DFT results

aqueous oxidation of the Si-H bond of Si-H on the dimer of a nine-atom cage cut from Si(100) and capped with H (a cluster model of silicon) by ClO⁻, 3 further explicit waters, etchant at 1 mol/L, multistep oxidation / r2SCAN-D4/SMD//B3LYP-D4 (remark: this method missed its lab check; only the oxidant's O transfer was searched, and its Cl transfer may be much faster) / Gibbs free energy of activation ΔG‡ at 25 °C for the greatest climb from the reactants or any previously reached minimum: 45.6 kJ mol⁻¹ / per-bond log10 TST rate (rate in s⁻¹) for 1 M etchant at T = 25 °C: 4.8
wet-etch step in which HF in water breaks the Hf-O bond of the HfO2 cluster model Hf(OH)3-OHf(OH)3, 4 further explicit waters, etchant at 1 mol/L, a path on which the metal first binds the new group / LC-ωPBE-D3(BJ)/SMD//B3LYP-D4 (remark: this method missed its lab check; the metal has fewer neighbors than in many solids, so may react far more easily than its film; the metal may hold too few waters; ωB97M-V's barriers on metals are below measured ones; forms with a further bridge, which can be much lower, were left out) / Gibbs free energy of activation ΔG‡ at 25 °C for the greatest climb from the reactants or any previously reached minimum: 54.6 kJ mol⁻¹ / per-bond log10 TST rate (rate in s⁻¹) for 1 M etchant at T = 25 °C: 3.2
the aqueous cleavage of the Ge-O bond of Ge(OH)3-OGe(OH)3 (a cluster model of GeO2) by HF, 6 further explicit waters, etchant at 1 mol/L, associative path / r2SCAN-D4/SMD//B3LYP-D4 (remark: this method missed its lab check) / Gibbs free energy of activation ΔG‡ at 25 °C for the greatest climb from the reactants or any previously reached minimum: 16.8 kJ mol⁻¹ / per-bond log10 TST rate (rate in s⁻¹) for 1 M etchant at T = 25 °C: 9.8
wet-etch step in which aqueous OH⁻ breaks the Ge-O bond of the SiGe oxide model Ge(OH)F2-OSiH3, 3 further explicit waters, etchant at 1 mol/L, an alternative to the lowest path found, associative path / LC-ωPBE-D3(BJ)/SMD//B3LYP-D4 (remark: this method missed its lab check) / Gibbs free energy of activation ΔG‡ at 25 °C for the greatest climb from the reactants or any previously reached minimum: 55.0 kJ mol⁻¹